First-principles data

compound; case; functional; remark; result
a-InZnO (In:Zn = 1:3); O atom (bonded to 1 In and 3 Zn at 1.95 to 2.09 Å), sample 7, generated by quenching, no defect introduced; HSE06 on r2SCAN geometries; "such values missed their lab check; a learned potential made the glass"; C_Q(¹⁷O) 2.28 MHz
amorphous In-Ga-Zn oxide (In:Ga:Zn = 1:1:2); O atom (bonded to 2 Ga and 1 Zn at 1.84 to 2.03 Å), defect-free, quenched sample 8; HSE06 on r2SCAN geometries; "such values missed their lab check; a learned potential made the glass"; C_Q(¹⁷O) 4.09 MHz
a-GaZnO (Ga:Zn = 1:1); "O atom (neighbours Ga at 1.84 Å (which has 4 O), Ga at 1.90 Å (4 O), Ga at 1.91 Å (4 O); 2.87 Å from the defect) at an O vacancy holding one H (charge +1; as H on metal; the missing O was bonded to 1 Ga and 2 Zn; nearest metals Zn at 1.6 Å, Zn at 1.9 Å, Ga at 2.8 Å, Ga at 3.2 Å and Ga at 3.4 Å)"; HSE06 on r2SCAN geometries; "such values missed their lab check; a learned potential made the glass; includes a lasting rearrangement of the glass"; "C_Q(¹⁷O) 6.05 MHz; quadrupole asymmetry parameter η 0.50"
amorphous In-Zn oxide (In:Zn = 5:1); "O atom (bonded to 3 In and 1 Zn; 3.83 Å from the defect) at an O vacancy (charge +2; the missing O was bonded to 3 In; nearest metals In at 2.2 Å, In at 2.4 Å, In at 2.7 Å, Zn at 2.9 Å and In at 3.4 Å)"; HSE06 on r2SCAN geometries; "such values missed their lab check; a learned potential made the glass"; C_Q(¹⁷O) 2.38 MHz
a-In–Ga–Zn–O with cation ratio In:Ga:Zn = 2:1:2; O atom (bonded to 2 In, 1 Ga and 1 Zn at 2.06 to 2.17 Å), sample 7, generated by quenching, no defect introduced; HSE06 on r2SCAN geometries; "such values missed their lab check; a learned potential made the glass"; C_Q(¹⁷O) -3.16 MHz
amorphous In-Ga oxide (In:Ga = 3:1); "O atom (bonded to 3 In and 1 Ga; 2.74 Å from the defect) at interstitial H (charge -1; as H on metal; nearest metals In at 1.7 Å, In at 2.1 Å, In at 2.9 Å, Ga at 3.0 Å and In at 3.6 Å)"; LAK on r2SCAN geometries; "such values missed their lab check; a learned potential made the glass; usually not the lowest form at this charge; includes a lasting rearrangement of the glass"; C_Q(¹⁷O) 2.66 MHz
a-InGaO (In:Ga = 1:2); O atom (bonded to 1 In and 2 Ga at 1.81 to 2.08 Å), sample 8, generated by quenching, no defect introduced; HSE06 on r2SCAN geometries; "such values missed their lab check; a learned potential made the glass"; C_Q(¹⁷O) 4.97 MHz
a-In–Ga–Zn–O with cation ratio In:Ga:Zn = 1:4:1; "O atom (bonded to 3 Ga; 3.19 Å from the defect) at an O vacancy holding one H (charge -1; as H on metal; the missing O was bonded to 1 In and 2 Ga; nearest metals In at 1.8 Å, Ga at 1.8 Å, Ga at 2.4 Å, Ga at 3.2 Å and Ga at 3.3 Å)"; HSE06 on r2SCAN geometries; "such values missed their lab check; a learned potential made the glass; metals trap two of the electrons, and in HSE06 such forms are almost never as stable as charge +1"; C_Q(¹⁷O) 3.79 MHz
low-density amorphous InGaZnO4 (5.24 g/cm³); "O atom (bonded to 2 Ga and 1 Zn; 2.50 Å from the defect) at an O vacancy with one H 3.1 Å away (charge -1; as H on metal; the missing O was bonded to 1 In, 2 Ga and 1 Zn; the metals nearest to the vacant site are Zn at 1.6 Å, In at 2.0 Å, Ga at 2.3 Å, In at 3.2 Å and Ga at 3.4 Å)"; HSE06 on r2SCAN geometries; "such values missed their lab check; a learned potential made the glass; it may ionize in a larger cell; metals trap two of the electrons, and in HSE06 such forms are almost never as stable as charge +1"; C_Q(¹⁷O) 6.15 MHz
a-In–Ga–Zn–O with cation ratio In:Ga:Zn = 3:2:1; "O atom (bonded to 2 In, 1 Ga and 1 Zn; 3.51 Å from the defect) at an O vacancy (charge 0; the missing O was bonded to 1 In, 1 Ga and 1 Zn; nearest metals Zn at 1.5 Å, Ga at 1.7 Å, In at 2.5 Å, In at 3.1 Å and Ga at 3.4 Å)"; LAK on r2SCAN geometries; "such values missed their lab check; a learned potential made the glass"; C_Q(¹⁷O) -2.80 MHz
a-In–Ga–Zn–O with cation ratio In:Ga:Zn = 2:3:1; O atom (bonded to 2 In, 1 Ga and 1 Zn at 1.83 to 2.22 Å), sample 8, generated by quenching, no defect introduced; DFT (r2SCAN); "such values missed their lab check; a learned potential made the glass; the sign means little, as η is near 1"; "C_Q(¹⁷O) 2.39 MHz; quadrupole asymmetry parameter η 0.92"
amorphous In-Ga-Zn oxide (In:Ga:Zn = 4:1:1); "O atom (bonded to 4 In; 3.00 Å from the defect) at an O vacancy with one H 2.5 Å away (charge -1; as H on metal; the missing O was bonded to 4 In; the metals nearest to the vacant site are In at 1.9 Å, In at 2.0 Å, In at 2.0 Å, In at 2.4 Å and In at 3.7 Å)"; HSE06 on r2SCAN geometries; "such values missed their lab check; a learned potential made the glass; the structure isn't a minimum in HSE06; it may ionize in a larger cell; metals trap two of the electrons, and in HSE06 such forms are almost never as stable as charge +1; includes a lasting rearrangement of the glass; the sign means little, as η is near 1"; C_Q(¹⁷O) 2.31 MHz
a-InGaO (In:Ga = 1:5); "O atom (bonded to 1 In and 2 Ga; 2.89 Å from the defect) at interstitial H (charge -1; as a hydroxyl; nearest metals Ga at 2.5 Å, Ga at 2.6 Å, Ga at 2.8 Å, Ga at 3.0 Å and Ga at 3.2 Å)"; HSE06 on r2SCAN geometries; "such values missed their lab check; a learned potential made the glass; metals trap two of the electrons, and in HSE06 such forms are almost never as stable as charge +1; includes a lasting rearrangement of the glass"; C_Q(¹⁷O) -4.93 MHz
a-GaZnO (Ga:Zn = 1:5); O atom (bonded to 4 Zn at 1.92 to 2.00 Å) (the lower in coupling of 2 such), sample 7, generated by quenching, no defect introduced; DFT (r2SCAN); "such values missed their lab check; a learned potential made the glass; the sign means little, as η is near 1"; "C_Q(¹⁷O) 2.12 MHz; quadrupole asymmetry parameter η 0.97"
a-GaZnO (Ga:Zn = 5:1); "O atom (bonded to 3 Ga; 3.10 Å from the defect) at interstitial H (charge -1; as a hydroxyl; nearest metals Ga at 2.5 Å, Zn at 2.5 Å, Ga at 2.6 Å, Ga at 2.7 Å and Ga at 2.9 Å)"; HSE06 on r2SCAN geometries; "such values missed their lab check; a learned potential made the glass; metals trap two of the electrons"; C_Q(¹⁷O) 5.84 MHz
amorphous In-Zn oxide (In:Zn = 1:1); O atom (bonded to 1 In and 3 Zn at 1.90 to 2.13 Å), defect-free, quenched sample 7; DFT (r2SCAN); "such values missed their lab check; a learned potential made the glass; the sign means little, as η is near 1"; "C_Q(¹⁷O) -1.01 MHz; quadrupole asymmetry parameter η 0.92"
amorphous In-Ga-Zn oxide (In:Ga:Zn = 2:1:1); "O atom (bonded to 3 In and 1 Ga; 2.93 Å from the defect) at interstitial H (charge -1; as H on metal; nearest metals In at 1.8 Å, In at 2.1 Å, In at 2.8 Å, Ga at 3.1 Å and In at 3.2 Å)"; DFT (r2SCAN); "such values missed their lab check; a learned potential made the glass; usually not the lowest form at this charge"; "C_Q(¹⁷O) -1.99 MHz; quadrupole asymmetry parameter η 0.70"
a-InZnO (In:Zn = 2:1); "O atom (bonded to 2 In and 2 Zn; 2.94 Å from the defect) at an O vacancy (charge 0; the missing O was bonded to 3 In and 1 Zn; nearest metals In at 1.7 Å, In at 2.2 Å, Zn at 2.3 Å, In at 2.7 Å and Zn at 3.4 Å)"; DFT (r2SCAN); "such values missed their lab check; a learned potential made the glass; it may ionize in a larger cell"; "C_Q(¹⁷O) 3.10 MHz; quadrupole asymmetry parameter η 0.81"
a-In–Ga–Zn–O with cation ratio In:Ga:Zn = 3:1:2; "O atom (bonded to 2 In and 1 Ga; 3.15 Å from the defect) at two interstitial H from a split H2 (charge 0; as one H on metal and a hydroxyl; the metals nearest to either H are Zn at 1.6 Å, Zn at 1.9 Å, Ga at 2.3 Å, Zn at 2.5 Å and In at 2.7 Å)"; DFT (r2SCAN); "such values missed their lab check; a learned potential made the glass; includes a lasting rearrangement of the glass"; "C_Q(¹⁷O) 3.80 MHz; quadrupole asymmetry parameter η 0.23"
amorphous In-Ga-Zn oxide (In:Ga:Zn = 1:1:4); O atom (bonded to 2 In and 2 Zn at 2.00 to 2.37 Å), defect-free, quenched sample 6; DFT (r2SCAN); "such values missed their lab check; a learned potential made the glass"; "C_Q(¹⁷O) 2.77 MHz; quadrupole asymmetry parameter η 0.47"
a-In–Ga–Zn–O with cation ratio In:Ga:Zn = 5:1:6; O atom (bonded to 2 In and 1 Zn at 1.90 to 2.17 Å), sample 5, generated by quenching, no defect introduced; DFT (r2SCAN); "such values missed their lab check; a learned potential made the glass"; "C_Q(¹⁷O) 5.80 MHz; quadrupole asymmetry parameter η 0.54"
a-GaZnO (Ga:Zn = 2:1); "O atom (bonded to 2 Ga and 1 Zn; 2.71 Å from the defect) at interstitial H (charge -1; as H on metal; nearest metals Ga at 1.5 Å, Ga at 2.6 Å, Ga at 2.8 Å, Ga at 3.1 Å and Zn at 3.1 Å)"; DFT (r2SCAN); "such values missed their lab check; a learned potential made the glass; usually not the lowest form at this charge; includes a lasting rearrangement of the glass"; "C_Q(¹⁷O) 6.03 MHz; quadrupole asymmetry parameter η 0.47"
amorphous In-Zn oxide (In:Zn = 1:2); "O atom (bonded to 2 In and 2 Zn; 2.69 Å from the defect) at interstitial H (charge -1; as a hydroxyl; nearest metals Zn at 2.2 Å, In at 2.5 Å, Zn at 2.5 Å, Zn at 2.6 Å and Zn at 2.7 Å)"; HSE06 on r2SCAN geometries; "such values missed their lab check; a learned potential made the glass; it may ionize in a larger cell; metals trap two of the electrons, and in HSE06 such forms are almost never as stable as charge +1; includes a lasting rearrangement of the glass"; C_Q(¹⁷O) 2.49 MHz
a-In–Ga–Zn–O with cation ratio In:Ga:Zn = 2:1:3; "O atom (bonded to 1 Ga and 3 Zn; 2.88 Å from the defect) at an O vacancy holding two H (charge +2; as one H on metal and a hydroxyl; the missing O was bonded to 3 In and 1 Zn; nearest metals In at 2.0 Å, Zn at 2.3 Å, In at 2.4 Å, In at 2.8 Å and Zn at 2.8 Å)"; DFT (r2SCAN); "such values missed their lab check; a learned potential made the glass; the sign means little, as η is near 1"; "C_Q(¹⁷O) 2.73 MHz; quadrupole asymmetry parameter η 0.94"
a-InGaO (In:Ga = 1:1); "O atom (bonded to 1 In and 2 Ga; 2.57 Å from the defect) at an O vacancy holding one H (charge -1; as H on metal; the missing O was bonded to 3 In and 1 Ga; nearest metals In at 1.6 Å, Ga at 1.7 Å, In at 2.4 Å, In at 2.4 Å and Ga at 3.6 Å)"; LAK on r2SCAN geometries; "such values missed their lab check; a learned potential made the glass; metals trap two of the electrons, and in HSE06 such forms are almost never as stable as charge +1"; C_Q(¹⁷O) 3.81 MHz
a-InGaO (In:Ga = 2:1); "O atom (bonded to 3 In; 3.89 Å from the defect) at interstitial H (charge -1; as H on metal; nearest metals In at 1.8 Å, In at 2.0 Å, In at 2.1 Å, Ga at 3.2 Å and In at 3.5 Å)"; LAK on r2SCAN geometries; "such values missed their lab check; a learned potential made the glass; usually not the lowest form at this charge"; C_Q(¹⁷O) 4.72 MHz
a-InZnO (In:Zn = 1:5); "O atom (bonded to 4 Zn; 3.05 Å from the defect) at interstitial H (charge -1; as a hydroxyl; nearest metals Zn at 2.5 Å, Zn at 2.6 Å, Zn at 2.6 Å, Zn at 2.7 Å and In at 2.7 Å)"; HSE06 on r2SCAN geometries; "such values missed their lab check; a learned potential made the glass; it may ionize in a larger cell; metals trap two of the electrons, and in HSE06 such forms are almost never as stable as charge +1; includes a lasting rearrangement of the glass"; C_Q(¹⁷O) 1.39 MHz
a-In–Ga–Zn–O with cation ratio In:Ga:Zn = 5:1:3; "O atom (bonded to 3 In and 1 Zn; 2.49 Å from the defect) at an O vacancy holding one H (charge -1; as H on metal; the missing O was bonded to 4 In; nearest metals In at 1.7 Å, In at 1.8 Å, In at 2.2 Å, In at 2.4 Å and Zn at 3.2 Å)"; LAK on r2SCAN geometries; "such values missed their lab check; a learned potential made the glass; it may ionize in a larger cell; metals trap two of the electrons, and in HSE06 such forms are almost never as stable as charge +1"; C_Q(¹⁷O) 1.78 MHz
amorphous form of Ga2O3; "O atom (bonded to 3 Ga; 3.97 Å from the defect) at an O vacancy holding one H (charge +1; as H on metal; the missing O was bonded to 3 Ga; nearest metals Ga at 1.7 Å, Ga at 1.9 Å, Ga at 2.3 Å, Ga at 3.0 Å and Ga at 3.7 Å)"; HSE06 on r2SCAN geometries; "such values missed their lab check; a learned potential made the glass"; C_Q(¹⁷O) 5.63 MHz
a-GaZnO (Ga:Zn = 1:2); O atom (bonded to 1 Ga and 3 Zn at 1.83 to 2.11 Å), sample 3, generated by quenching, no defect introduced; DFT (r2SCAN); "such values missed their lab check; a learned potential made the glass"; "C_Q(¹⁷O) -2.68 MHz; quadrupole asymmetry parameter η 0.81"
amorphous form of In2O3; "O atom (bonded to 4 In; 3.95 Å from the defect) at an O vacancy holding two H (charge +2; as one H on metal and a hydroxyl; the missing O was bonded to 4 In; nearest metals In at 2.1 Å, In at 2.1 Å, In at 2.4 Å, In at 2.6 Å and In at 3.5 Å)"; HSE06 on r2SCAN geometries; "such values missed their lab check; a learned potential made the glass"; C_Q(¹⁷O) 2.72 MHz
a-In–Ga–Zn–O with cation ratio In:Ga:Zn = 1:2:1; "O atom (bonded to 1 In, 1 Ga and 1 Zn; 2.73 Å from the defect) at an O vacancy holding one H (charge -1; as H on metal; the missing O was bonded to 1 In, 1 Ga and 1 Zn; nearest metals Ga at 1.8 Å, Zn at 2.1 Å, In at 2.6 Å, Zn at 3.0 Å and Ga at 3.2 Å)"; DFT (r2SCAN); "such values missed their lab check; a learned potential made the glass; it may ionize in a larger cell; metals trap two of the electrons, and in HSE06 such forms are almost never as stable as charge +1"; "C_Q(¹⁷O) 4.86 MHz; quadrupole asymmetry parameter η 0.40"